{"compound": "1T-TaS2", "space_group": "P-3m1", "method": "rVV10", "density of states within about 0.4 eV of the Fermi level [states/eV per atom]": 0.481}
{"compound": "Ta6NbC7", "space_group": "Immm", "system": "Hf-on-Ta substitution (site 3 of 3), 16.7% Hf-doped", "method": "vdW-DF-cx", "density of states within about 0.4 eV of the Fermi level [states/eV per atom]": 0.311}